Simulation summary

At the SevenNet-l3i5 (machine-learned potential) level, CaCu2AgZn2 in P-3m1 shows an elastic constant C44 of 15.58 GPa, a Poisson's ratio (Hill average) of 0.368, a longitudinal speed of sound in a polycrystal of 3.879 km/s, a transverse speed of sound in a polycrystal of 1.770 km/s and an elastic Debye temperature of 228.1 K. According to PBEsol, rhombohedral AlGaN2 in R-3m has a lowest optical phonon at the zone centre (negative if imaginary) of 197.2 cm⁻¹, a mean lattice thermal conductivity at 300 K of 17.63 W/(m K), a lattice thermal conductivity across the c axis at 300 K of 17.59 W/(m K), a lattice thermal conductivity along the c axis at 300 K of 17.71 W/(m K) and a mean lattice thermal conductivity at 300 K with a single isotope of each element of 17.74 W/(m K). According to vdW-DF-C09, Ca2ZnO2ClBr in I4mm has an energy of formation of -2.5 eV per atom. According to r²SCAN, monoclinic Au2Ag3 in C2/m has a lowest optical phonon at the zone centre (negative if imaginary) of 75.42 cm⁻¹. At the r²SCAN level, orthorhombic Ca2IrRhN2 in Pmmm shows a lowest optical phonon at the zone centre (negative if imaginary) of 81.49 cm⁻¹. According to r²SCAN+SOC, hexagonal HfPt2Ga in P63/mmc has a volume of 17 Å³ per atom. According to PBEsol, Ba2RuTlO6 in Fm-3m (on the lattice of Ba2RuAlO6) has a net moment of 0.3 μB per atom. At the LDA level, Sr3Ta2O8 in R-3m shows a mean electron mass of 0.42 electron masses. According to optB86b-vdW, rhombohedral Ti4Mo in R-3m has a volume of 16 Å³ per atom. According to r²SCAN, orthorhombic ZnHg3S3Te in Pmn21 (remark: without LO-TO splitting) has a top optical phonon of 295 cm⁻¹. At the PBEsol level, Hg4SiGe3 in R3m (on the lattice of Sn4SiGe3) shows a lowest optical phonon at the zone centre (negative if imaginary) of 15.50 cm⁻¹. According to r²SCAN, MoHfFeAl in P4mm has a net moment of 0.4 μB per atom. At the r²SCAN-L level, AgSb2Sn in P4mm shows a calculated band gap of 0.0 eV. At the TM level, tetragonal Pt2AgAu5 in I4/mmm shows an energy of formation of 0.0 eV per atom. According to PET-MAD-S 1.6 (machine-learned potential), rhombohedral CaSrF2 in R-3m has an elastic constant C44 of 28.88 GPa, a Poisson's ratio (Hill average) of 0.247, a longitudinal speed of sound in a polycrystal of 5.168 km/s, a transverse speed of sound in a polycrystal of 2.997 km/s and an elastic Debye temperature of 354.4 K. At the PBEsol+DMFT level, tetragonal Y3PdAg2 in P4/mmm shows a largest lasting moment of a d shell in the paramagnet of 0.011 μB, a largest instantaneous moment of a d shell of 0.744 μB and a mass enhancement of the quasiparticles of 1.002. According to PBEsol+D3(BJ), triclinic AlGa3Se6 in P1 (in the AlGa3S6 lattice) has a calculated smallest direct gap of 0.973 eV. At the WC level, monoclinic PtCuTe4 in P2/m shows a calculated band gap of 0.0 eV. At the r²SCAN level, Rb2SrO2 in P-3m1 shows a bulk modulus of 11 GPa. According to r²SCAN, Pb2Si in Imma has a density of states within about 0.2 eV of the Fermi level of 0.480 states/eV per atom. According to PBEsol, rhombohedral PbB2GeO6 in R-3 has an elastic constant C13 of 91.32 GPa, an elastic constant C33 of 133.3 GPa, an elastic constant C44 of 42.04 GPa, a Poisson's ratio (Hill average) of 0.310, a longitudinal speed of sound in a polycrystal of 5.891 km/s and a transverse speed of sound in a polycrystal of 3.094 km/s. At the r²SCAN level, Ba4Tl3InBi4 in Cm shows a highest zone-centre vibration of the computed cell of 111.7 cm⁻¹. According to AM05, orthorhombic CrB4 in Immm has a density of states within about 0.2 eV of the Fermi level of 0.106 states/eV per atom. At the MS0 level, trigonal K3HF2 in P-3m1 shows a volume of 20 Å³ per atom. At the sX-LDA level, orthorhombic Ag2HgGeSe2Te2 in Fmm2 (+3% [100] uniaxial strain, lateral dimensions fixed) shows a calculated smallest direct gap of 0.213 eV. According to HISS, L12 ZrAl3 in Pm-3m (at a pressure of 6 GPa) (remark: without LO-TO splitting) has a top optical phonon of 366 cm⁻¹. According to r²SCAN, orthorhombic Ba3CaSe4 in Cmmm has a volume of 34 Å³ per atom. According to HSE06, rhombohedral Mg3InGaO6 in R3m has a mean electron mass of 0.32 electron masses. According to HSE06, triclinic ZnIn2S2Se2 in P1 has a calculated band gap of 2.2 eV. According to r²SCAN, orthorhombic Ga4PAsSb2 in Pmm2 ([010] axis strained uniaxially by +1.5%) has an energy relative to the unstrained cell of 1.827 meV/atom and a uniaxial stress, positive in tension of 1.552 GPa. At the HSE06 level, monoclinic Pb4Se3S5 in Cm shows an energy of formation of 0.0 eV per atom. According to r²SCAN, orthorhombic Cr2FeAl in Pmmm (remark: doubtful: it relaxed to a cell whose proportions differ from the given one's by over 8%; without LO-TO splitting) has a top optical phonon of 364 cm⁻¹.